Calculated properties

In4ScAlAs5N in P3m1 was studied in r2SCAN meta-GGA, where its energy of mixing from In4ScAlN6 and In4ScAlAs6 in the P3m1 structure equals 110.2 meV/atom.